Calculated properties

[hybrid DFT (HSE06)] K5AuBi2 (space group R-3m): lattice constant a = 6.064 Å, lattice constant c = 29.52 Å
[hybrid DFT (HSE06)] Cr3Si-type Mo3Si, hafnium substituting for molybdenum (Hf_Mo), 8.33% Hf doping: density of states within about 0.4 eV of the Fermi level = 0.378 states/eV per atom